A neutral La interstitial (La(i)) in La2Ni4InGa3 (space group No. 115) (calculated in a cell of 30 atoms) was studied in r²SCAN, where its largest host-atom relaxation distance equals 1.691 Å.
A neutral O interstitial (O(i)) in CdZn2O3 (space group No. 4) (calculated in a cell of 24 atoms) was studied in r²SCAN, where its largest host-atom relaxation distance equals 0.955 Å.
A neutral Ta interstitial (Ta(i)) in Ti3Ta4NbC4 (space group No. 156) (calculated in a cell of 48 atoms) was studied in r²SCAN, where its largest host-atom relaxation distance equals 0.248 Å.
A neutral Sr interstitial (Sr(i)) in Sr2PtAl (space group No. 160) (calculated in a cell of 28 atoms) was studied in r²SCAN, where its largest host-atom relaxation distance equals 0.735 Å.
Within r²SCAN, the neutral H interstitial (H(i)) in Cd5STe4 (space group No. 8) (calculated in a cell of 30 atoms) is found to have a largest host-atom relaxation distance of 0.657 Å.
A neutral Te interstitial (Te(i)) in HgZn2Te3 (space group No. 6) (calculated in a cell of 24 atoms) was studied in r²SCAN, where its largest host-atom relaxation distance equals 1.371 Å.
Within GGA-PBEsol, a neutral Pt interstitial in Y8Pt3PSe4 (space group R-3m) (32-atom cell) is found to have a largest host-atom relaxation distance of 0.630 Å.
A neutral Pt interstitial (Pt(i)) in Pt7PdGe2Si6 (space group No. 6) (calculated in a cell of 32 atoms) was studied in r²SCAN, where its largest host-atom relaxation distance equals 0.399 Å.
A neutral Te interstitial (Te(i)) in MgZn7SeTe7 (space group No. 8) (calculated in a cell of 32 atoms) was studied in r²SCAN, where its largest host-atom relaxation distance equals 1.230 Å.
A neutral O interstitial in CuAl4 (space group I4/mmm) (25-atom cell) was studied in r²SCAN, where its largest host-atom relaxation distance equals 0.146 Å.
Within r2SCAN+D3(BJ), a neutral Sn interstitial (Sn(i)) in ZrTi2SnS8 (space group No. 10) (calculated in a cell of 24 atoms) is found to have a largest host-atom relaxation distance of 0.381 Å.
Within r²SCAN, a neutral N interstitial (N(i)) in HfTiN2 (space group No. 194) (calculated in a cell of 32 atoms) is found to have a largest host-atom relaxation distance of 0.671 Å.
Within r²SCAN, a neutral La interstitial in LaPd7 (space group Fm-3m) (32-atom cell) is found to have a largest host-atom relaxation distance of 1.147 Å.
The neutral H interstitial (H(i)) in TiMnPd14 (space group No. 123) (calculated in a cell of 32 atoms) was studied in r²SCAN, where its largest host-atom relaxation distance equals 0.046 Å.
Within r²SCAN, a neutral C interstitial in MoPt2SiGe2 (space group Pmc21) (24-atom cell) is found to have a largest host-atom relaxation distance of 0.205 Å.
Within HSE, a neutral Pb interstitial (Pb(i)) in Sc2PbZrO6 (space group No. 146) (calculated in a cell of 30 atoms) is found to have a largest host-atom relaxation distance of 1.854 Å.